{"formula": "amorphous 27Bi2O3-8.1Ta2O5-64.9TeO2 (mol%)", "xc": "r2SCAN+rVV10", "remark": "a learned potential made the glass; this method failed its lab check; its conductivities tend to be low", "Allen-Feldman thermal conductivity at 600 K [W/(m K)]": 0.576}
{"formula": "a-Si22Ge19As7Se52", "xc": "r2SCAN+rVV10", "remark": "a learned potential made the glass; this method failed its lab check; its conductivities tend to be low", "Allen-Feldman thermal conductivity at 100 K [W/(m K)]": 0.148, "Allen-Feldman thermal conductivity at 150 K [W/(m K)]": 0.161, "Allen-Feldman thermal conductivity at 200 K [W/(m K)]": 0.167, "Allen-Feldman thermal conductivity at 250 K [W/(m K)]": 0.171, "Allen-Feldman thermal conductivity at 400 K [W/(m K)]": 0.176, "Allen-Feldman thermal conductivity at 500 K [W/(m K)]": 0.177}
{"formula": "amorphous 71TiO2-29Ta2O5 (mol%)", "xc": "r2SCAN+rVV10", "remark": "a learned potential made the glass; this method failed its lab check; its conductivities tend to be low", "Allen-Feldman thermal conductivity at 100 K [W/(m K)]": 0.397, "Allen-Feldman thermal conductivity at 150 K [W/(m K)]": 0.563, "Allen-Feldman thermal conductivity at 200 K [W/(m K)]": 0.687, "Allen-Feldman thermal conductivity at 250 K [W/(m K)]": 0.778, "Allen-Feldman thermal conductivity at 400 K [W/(m K)]": 0.932, "Allen-Feldman thermal conductivity at 500 K [W/(m K)]": 0.983}
{"formula": "a-Ge28Se72", "xc": "r2SCAN+rVV10", "remark": "a learned potential made the glass; this method failed its lab check; its conductivities tend to be low", "Allen-Feldman thermal conductivity at 100 K [W/(m K)]": 0.128, "Allen-Feldman thermal conductivity at 150 K [W/(m K)]": 0.138, "Allen-Feldman thermal conductivity at 200 K [W/(m K)]": 0.143, "Allen-Feldman thermal conductivity at 250 K [W/(m K)]": 0.145, "Allen-Feldman thermal conductivity at 400 K [W/(m K)]": 0.148, "Allen-Feldman thermal conductivity at 500 K [W/(m K)]": 0.149}
{"formula": "amorphous 93Ta2O5-7Lu2O3 (mol%)", "xc": "r2SCAN+rVV10", "remark": "a learned potential made the glass; this method failed its lab check; its conductivities tend to be low", "Allen-Feldman thermal conductivity at 100 K [W/(m K)]": 0.354, "Allen-Feldman thermal conductivity at 150 K [W/(m K)]": 0.473, "Allen-Feldman thermal conductivity at 200 K [W/(m K)]": 0.559, "Allen-Feldman thermal conductivity at 250 K [W/(m K)]": 0.623, "Allen-Feldman thermal conductivity at 400 K [W/(m K)]": 0.732, "Allen-Feldman thermal conductivity at 500 K [W/(m K)]": 0.769}
{"formula": "a-Ge37In20Se43", "xc": "r2SCAN+rVV10", "remark": "a learned potential made the glass; this method failed its lab check; its conductivities tend to be low", "Allen-Feldman thermal conductivity at 100 K [W/(m K)]": 0.198, "Allen-Feldman thermal conductivity at 150 K [W/(m K)]": 0.213, "Allen-Feldman thermal conductivity at 200 K [W/(m K)]": 0.220, "Allen-Feldman thermal conductivity at 250 K [W/(m K)]": 0.223, "Allen-Feldman thermal conductivity at 400 K [W/(m K)]": 0.226, "Allen-Feldman thermal conductivity at 500 K [W/(m K)]": 0.227}
{"formula": "amorphous Si57Sr22Zr15Al6 oxide", "xc": "r2SCAN+rVV10", "remark": "a learned potential made the glass; this method failed its lab check; its conductivities tend to be low", "Allen-Feldman thermal conductivity at 100 K [W/(m K)]": 0.379, "Allen-Feldman thermal conductivity at 150 K [W/(m K)]": 0.498, "Allen-Feldman thermal conductivity at 200 K [W/(m K)]": 0.578, "Allen-Feldman thermal conductivity at 250 K [W/(m K)]": 0.636, "Allen-Feldman thermal conductivity at 400 K [W/(m K)]": 0.739, "Allen-Feldman thermal conductivity at 500 K [W/(m K)]": 0.776}
{"formula": "a-Si57C43 (ρ = 2.589 g/cm³)", "xc": "r2SCAN+rVV10", "remark": "a learned potential made the glass; this method failed its lab check; its conductivities tend to be low", "Allen-Feldman thermal conductivity at 100 K [W/(m K)]": 0.465, "Allen-Feldman thermal conductivity at 150 K [W/(m K)]": 0.716, "Allen-Feldman thermal conductivity at 200 K [W/(m K)]": 0.887, "Allen-Feldman thermal conductivity at 250 K [W/(m K)]": 1.00, "Allen-Feldman thermal conductivity at 400 K [W/(m K)]": 1.18, "Allen-Feldman thermal conductivity at 500 K [W/(m K)]": 1.23}
{"formula": "a-In20Ge20Te60", "xc": "r2SCAN+rVV10", "remark": "a learned potential made the glass; this method failed its lab check; its conductivities tend to be low", "Allen-Feldman thermal conductivity at 600 K [W/(m K)]": 0.144}
{"formula": "a-Si25Te50S25", "xc": "r2SCAN+rVV10", "remark": "a learned potential made the glass; this method failed its lab check; its conductivities tend to be low", "Allen-Feldman thermal conductivity at 600 K [W/(m K)]": 0.120}
{"formula": "amorphous 33.3Bi2O3-66.7ZrO2 (mol%)", "xc": "r2SCAN+rVV10", "remark": "a learned potential made the glass; the cells have voids; this method failed its lab check; its conductivities tend to be low", "Allen-Feldman thermal conductivity at 100 K [W/(m K)]": 0.328, "Allen-Feldman thermal conductivity at 150 K [W/(m K)]": 0.457, "Allen-Feldman thermal conductivity at 200 K [W/(m K)]": 0.552, "Allen-Feldman thermal conductivity at 250 K [W/(m K)]": 0.617, "Allen-Feldman thermal conductivity at 400 K [W/(m K)]": 0.716, "Allen-Feldman thermal conductivity at 500 K [W/(m K)]": 0.745}
{"formula": "a-Ge36As28Te26S10", "xc": "r2SCAN+rVV10", "remark": "a learned potential made the glass; this method failed its lab check; its conductivities tend to be low", "Allen-Feldman thermal conductivity at 600 K [W/(m K)]": 0.175}
{"formula": "amorphous 43.3Ta2O5-37.3GeO2-13.4ZnO-6Al2O3 (mol%)", "xc": "r2SCAN+rVV10", "remark": "a learned potential made the glass; this method failed its lab check; its conductivities tend to be low", "Allen-Feldman thermal conductivity at 100 K [W/(m K)]": 0.354, "Allen-Feldman thermal conductivity at 150 K [W/(m K)]": 0.469, "Allen-Feldman thermal conductivity at 200 K [W/(m K)]": 0.549, "Allen-Feldman thermal conductivity at 250 K [W/(m K)]": 0.608, "Allen-Feldman thermal conductivity at 400 K [W/(m K)]": 0.711, "Allen-Feldman thermal conductivity at 500 K [W/(m K)]": 0.747}
{"formula": "a-Si62B16H22 (ρ = 1.981 g/cm³)", "xc": "r2SCAN+rVV10", "remark": "a learned potential made the glass; this method failed its lab check; its conductivities tend to be low", "Allen-Feldman thermal conductivity at 100 K [W/(m K)]": 0.348, "Allen-Feldman thermal conductivity at 150 K [W/(m K)]": 0.448, "Allen-Feldman thermal conductivity at 200 K [W/(m K)]": 0.505, "Allen-Feldman thermal conductivity at 250 K [W/(m K)]": 0.539, "Allen-Feldman thermal conductivity at 400 K [W/(m K)]": 0.584, "Allen-Feldman thermal conductivity at 500 K [W/(m K)]": 0.596}
{"formula": "a-Si60B40 (ρ = 2.215 g/cm³)", "xc": "r2SCAN+rVV10", "remark": "a learned potential made the glass; this method failed its lab check; its conductivities tend to be low", "Allen-Feldman thermal conductivity at 600 K [W/(m K)]": 0.791}
{"formula": "a-Hf0.68Zr0.17Al0.1Si0.05O1.418N0.355", "xc": "r2SCAN+rVV10", "remark": "a learned potential made the glass; this method failed its lab check; its conductivities tend to be low", "Allen-Feldman thermal conductivity at 100 K [W/(m K)]": 0.384, "Allen-Feldman thermal conductivity at 150 K [W/(m K)]": 0.537, "Allen-Feldman thermal conductivity at 200 K [W/(m K)]": 0.658, "Allen-Feldman thermal conductivity at 250 K [W/(m K)]": 0.748, "Allen-Feldman thermal conductivity at 400 K [W/(m K)]": 0.897, "Allen-Feldman thermal conductivity at 500 K [W/(m K)]": 0.944}
{"formula": "amorphous Al51Ca49 oxide", "xc": "r2SCAN+rVV10", "remark": "a learned potential made the glass; this method failed its lab check; its conductivities tend to be low", "Allen-Feldman thermal conductivity at 600 K [W/(m K)]": 1.20}
{"formula": "amorphous 83SiO2-17BaO (mol%)", "xc": "r2SCAN+rVV10", "remark": "a learned potential made the glass; this method failed its lab check; its conductivities tend to be low", "Allen-Feldman thermal conductivity at 600 K [W/(m K)]": 0.843}
{"formula": "amorphous 34.2Ta2O5-34.9SiO2-30.9TiO2 (mol%)", "xc": "r2SCAN+rVV10", "remark": "a learned potential made the glass; this method failed its lab check; its conductivities tend to be low", "Allen-Feldman thermal conductivity at 100 K [W/(m K)]": 0.361, "Allen-Feldman thermal conductivity at 150 K [W/(m K)]": 0.489, "Allen-Feldman thermal conductivity at 200 K [W/(m K)]": 0.582, "Allen-Feldman thermal conductivity at 250 K [W/(m K)]": 0.652, "Allen-Feldman thermal conductivity at 400 K [W/(m K)]": 0.778, "Allen-Feldman thermal conductivity at 500 K [W/(m K)]": 0.822}
{"formula": "a-Li20Ta20O60", "xc": "r2SCAN+rVV10", "remark": "a learned potential made the glass; this method failed its lab check; its conductivities tend to be low", "Allen-Feldman thermal conductivity at 600 K [W/(m K)]": 0.859}
{"formula": "amorphous 77.3SiO2-15.3Li2O-7.4Na2O (mol%)", "xc": "r2SCAN+rVV10", "remark": "a learned potential made the glass; this method failed its lab check; its conductivities tend to be low", "Allen-Feldman thermal conductivity at 600 K [W/(m K)]": 1.11}
{"formula": "amorphous 83.3SnO2-12.5SiO2-4.2Al2O3 (mol%)", "xc": "r2SCAN+rVV10", "remark": "a learned potential made the glass; this method failed its lab check; its conductivities tend to be low", "Allen-Feldman thermal conductivity at 600 K [W/(m K)]": 0.870}
{"formula": "amorphous C54H26Si20 at 1.998 g/cm³", "xc": "r2SCAN+rVV10", "remark": "a learned potential made the glass; this method failed its lab check; its conductivities tend to be low", "Allen-Feldman thermal conductivity at 100 K [W/(m K)]": 0.330, "Allen-Feldman thermal conductivity at 150 K [W/(m K)]": 0.493, "Allen-Feldman thermal conductivity at 200 K [W/(m K)]": 0.613, "Allen-Feldman thermal conductivity at 250 K [W/(m K)]": 0.699, "Allen-Feldman thermal conductivity at 400 K [W/(m K)]": 0.844, "Allen-Feldman thermal conductivity at 500 K [W/(m K)]": 0.892}
{"formula": "amorphous 34.2Ta2O5-65.8HfO2 (mol%)", "xc": "r2SCAN+rVV10", "remark": "a learned potential made the glass; this method failed its lab check; its conductivities tend to be low", "Allen-Feldman thermal conductivity at 100 K [W/(m K)]": 0.376, "Allen-Feldman thermal conductivity at 150 K [W/(m K)]": 0.513, "Allen-Feldman thermal conductivity at 200 K [W/(m K)]": 0.617, "Allen-Feldman thermal conductivity at 250 K [W/(m K)]": 0.696, "Allen-Feldman thermal conductivity at 400 K [W/(m K)]": 0.831, "Allen-Feldman thermal conductivity at 500 K [W/(m K)]": 0.875}
{"formula": "amorphous Al54Hf32Zr14 oxide", "xc": "r2SCAN+rVV10", "remark": "a learned potential made the glass; this method failed its lab check; its conductivities tend to be low", "Allen-Feldman thermal conductivity at 600 K [W/(m K)]": 1.18}
{"formula": "amorphous Zr83Si17 oxide", "xc": "r2SCAN+rVV10", "remark": "a learned potential made the glass; this method failed its lab check; its conductivities tend to be low", "Allen-Feldman thermal conductivity at 600 K [W/(m K)]": 1.14}
{"formula": "amorphous Ge32Sn14S54", "xc": "r2SCAN+rVV10", "remark": "a learned potential made the glass; this method failed its lab check; its conductivities tend to be low", "Allen-Feldman thermal conductivity at 100 K [W/(m K)]": 0.189, "Allen-Feldman thermal conductivity at 150 K [W/(m K)]": 0.212, "Allen-Feldman thermal conductivity at 200 K [W/(m K)]": 0.224, "Allen-Feldman thermal conductivity at 250 K [W/(m K)]": 0.230, "Allen-Feldman thermal conductivity at 400 K [W/(m K)]": 0.238, "Allen-Feldman thermal conductivity at 500 K [W/(m K)]": 0.240}
{"formula": "amorphous 70.1HfO2-29.9Sc2O3 (mol%)", "xc": "r2SCAN+rVV10", "remark": "a learned potential made the glass; this method failed its lab check; its conductivities tend to be low", "Allen-Feldman thermal conductivity at 100 K [W/(m K)]": 0.411, "Allen-Feldman thermal conductivity at 150 K [W/(m K)]": 0.596, "Allen-Feldman thermal conductivity at 200 K [W/(m K)]": 0.734, "Allen-Feldman thermal conductivity at 250 K [W/(m K)]": 0.832, "Allen-Feldman thermal conductivity at 400 K [W/(m K)]": 0.986, "Allen-Feldman thermal conductivity at 500 K [W/(m K)]": 1.03}
{"formula": "amorphous 92ZrO2·8HfO2", "xc": "r2SCAN+rVV10", "remark": "a learned potential made the glass; this method failed its lab check; its conductivities tend to be low", "Allen-Feldman thermal conductivity at 600 K [W/(m K)]": 1.21}
{"formula": "amorphous 43.9Al2O3-56.1SiO2 (mol%)", "xc": "r2SCAN+rVV10", "remark": "a learned potential made the glass; this method failed its lab check; its conductivities tend to be low", "Allen-Feldman thermal conductivity at 600 K [W/(m K)]": 1.38}
{"formula": "a-As43Se57", "xc": "r2SCAN+rVV10", "remark": "a learned potential made the glass; this method failed its lab check; its conductivities tend to be low", "Allen-Feldman thermal conductivity at 600 K [W/(m K)]": 0.157}
{"formula": "amorphous Al79Hf21 oxynitride with 46% N", "xc": "r2SCAN+rVV10", "remark": "a learned potential made the glass; this method failed its lab check; its conductivities tend to be low", "Allen-Feldman thermal conductivity at 600 K [W/(m K)]": 1.31}